zirconium tin sulfide ZrSnS3 (space group Pnma), (100) slab, Sn-terminated, with S (out of ZrS), S, Zr (out of ZrS) and S beneath, from the bulk band edges / HSE06 hybrid DFT / conduction band minimum below the vacuum level: 3.6 eV